{"compound": "SnPtS4", "space_group": "P3m1", "system": "substitutional selenium on the sulfur site (site 2 of 4), 1 in 16", "method": "rev-vdW-DF2", "calculated widest band gap in the vicinity of the Fermi level [eV]": 0.596, "calculated HOMO-LUMO energy gap ΔE_HL [eV]": 0.596}